First-principles data

ZnO, Br dopant on an O site (Br<sub>O</sub>) / hybrid DFT (HSE06) / nearest-neighbour distance d<sub>NN</sub> of Br (neighbour: Zn), charge +1 2.42 Å / magnitude of the Br displacement from its lattice site for defect charge +1 0.09 Å
Zn2SnO4 (P4122), Br on O's site, on the 8d site with 3 Zn + 1 Sn neighbours at a mean 2.04 Å / hybrid DFT (HSE06) / nearest-neighbour distance d<sub>NN</sub> of Br (neighbour: Zn), charge +1 2.47 Å / magnitude of the Br displacement from its lattice site for defect charge +1 0.41 Å